DFT results

monoclinic ThEuSi₂O₇ [C2]
functional: r²SCAN
Eu-projected spin moment magnitude from a calculation with spin-orbit coupling: 6.68 Bohr magnetons
net μ_spin (SOC): 6.98 μB per formula unit

orthorhombic NiI₂F₂ [Cmmm]
functional: r²SCAN+U+rVV10
Ni-projected spin moment magnitude from a calculation with spin-orbit coupling: 1.34 Bohr magnetons
net μ_spin (SOC): 1.53 μB per formula unit